[GGA-PBEsol] CoPtAl2 in P4/mmm: B_0 = 199 GPa
[PET-MAD-S 1.6 (machine-learned potential)] Hf4NbMoC5N in P1: B_0 = 241 GPa